First-principles data

With DFT-HSE06, we obtain for Ge-site Cr (Cr_Ge) in ordered Ge0.25Si0.75 (P-4m2, tetragonal) (chemically ordered alloy) (remark: this method missed its lab check) a highest thermodynamically stable charge state of 0.00 e and a q_min (lowest stable charge state) of -1 e.
With transition-state theory on RPBE//r²SCAN+rVV10, we obtain for the reaction SiH2* → SiH* + H* (decomposition of an adsorbed fragment; the group's H moves to a surface Ge atom that is bonded to its site) bridging neighbouring atoms of two dimers in one row (Ge and Sn) on otherwise clean Ge(001)-(2×1) surface (surface cell area 2.56 nm²) (remark: r2SCAN+rVV10 missed its lab check on barriers; the surface rearranged as it relaxed) a lg(k/s⁻¹), path start → TS, at 300 °C of 6.1, a lg(k/s⁻¹), path start → TS, at 400 °C of 7.1 and a lg(k/s⁻¹), path start → TS, at 500 °C of 7.9.
With a collision-limit estimate on PBE0-D3(BJ), we obtain for the gas-phase reaction SnCl3(NCO) → SnCl3 + NCO (remark: not checked against measurements) an upper bound on log10(k∞/s⁻¹) at 200 °C of -18.5, an upper bound on log10(k∞/s⁻¹) at 300 °C of -12.1 and an upper bound on log10(k∞/s⁻¹) at 400 °C of -7.6.
Calculations on monoclinic (P21/c) ZrO2 with Gd on 6.25% of the cation sites and compensating vacancies on 1.56% of the O sites (clamped to the polar phase's (001) plane at 0% biaxial strain, in its own lowest orientation, one quasi-random Zr30Gd2O63 cell) with DFT-r2SCAN (remark: not checked against measurements) yield an orientationally averaged static dielectric constant, clamped cell of 19.8, an out-of-plane static dielectric constant (constant strain, long axis parallel to the film normal, twofold axis perpendicular to it) of 16.9, a mean optical dielectric constant of 4.79, a minimum principal value of the static relative permittivity tensor at fixed strain of 16.6, an intermediate principal clamped static permittivity ε^S of 21.1 and a highest principal static relative permittivity at constant strain of 21.7.
Calculations on a pair made of Ga-site Sc and a H interstitial defect (Sc_Ga–H_i) in wurtzite gallium nitride (charge +1, Cs symmetry, local vibrational mode: the 4th highest of 5, mostly of atoms other than the defect's H, in a phonon gap) with DFT-r2SCAN (remark: its lab check passed, but had no case like this) yield a H→D isotope shift of the defect's harmonic vibrational frequency of -10.8 cm⁻¹, a harmonic frequency ratio r = ω(H)/ω(D) for deuterium substitution of the defect's hydrogen of 1.022 and a harmonic ¹⁴N → ¹⁵N isotope shift for an N atom 1.02 Å from the defect H atom of -10.9 cm⁻¹.
With r²SCAN+rVV10, we obtain for P42/nmc Hf0.5Zr0.5O2 containing 12.5 cation% P and compensating cation vacancies on 3.12% of the cation sites (0 GPa, Zr14Hf13P4O64 quasirandom supercell, single configuration) (remark: not checked against measurements; the tetragonal cell is distorted, and is tetragonal only on average) a short lattice constant of the pseudocubic cell of 5.026 Å, a middle pseudocubic lattice parameter of 5.031 Å and a maximum pseudocubic lattice parameter of 5.277 Å.
Calculations on Zn-site Ga (Ga_Zn) in ZnTe (zinc telluride) (F-43m, cubic) with DD-RSH-CAM (remark: spin-orbit coupling matters here, and is left out; this method missed its lab check) yield a (+1/−1) CTL above the VBM of 2.01 eV and a (+1/−1) CTL below the CBM of 0.80 eV.
With DFT (LDA), we obtain for perovskite SrTiO3 with 1 Ta for Ti and 1 N for O in 8 formula units (lowest arrangement found, stress-free, space group P1, pseudocubic axes a ≤ b ≤ c, single domain at 0 K and fixed strain) (remark: the same calculation in r2SCAN+rVV10 missed its lab check; a very soft mode makes the permittivity uncertain along one axis; the cell is polar, so this may be a frozen ferroelectric's response; omits the quantum motion that keeps real SrTiO3 non-polar) a mean static relative permittivity of 324, a static relative permittivity along the a axis of 377, a static dielectric constant along b of 404 and a static dielectric constant along c of 190.